Simulation summary

β-Al0.5Ga1.5O3/β-Al0.75In0.5Ga0.75O3 on β-Ga2O3(001)
functional: a dielectric-dependent hybrid with spin–orbit coupling
electron barrier from the first layer into the second: -0.311 eV
theoretical first layer's gap: 5.39 eV
theoretical second layer's gap: 4.99 eV

β-Al0.25In0.25Ga1.5O3–β-(Al0.25Ga0.75)2O3 heterointerface, (010) orientation, at the in-plane lattice constant of β-Al0.25In0.25Ga1.5O3
functional: a dielectric-dependent hybrid with spin–orbit coupling
electron barrier from the first layer into the second: 0.449 eV
theoretical first layer's gap: 4.94 eV
theoretical second layer's gap: 5.32 eV

In0.375Ga0.625As0.3125P0.6875–AlAs heterointerface, (001) orientation, at the in-plane lattice constant of GaAs
functional: HSE06 with spin–orbit coupling
electron barrier from the first layer into the second: 0.0632 eV
hole barrier from the first layer into the second: 0.297 eV
theoretical first layer's gap: 1.61 eV
theoretical second layer's gap: 1.97 eV

NaNbO3/CaZr0.5Ge0.5O3 on KSbO3(001)
functional: a dielectric-dependent hybrid with spin–orbit coupling
remark: this method failed a lab check: barrier for electrons
electron barrier from the first layer into the second: 2.57 eV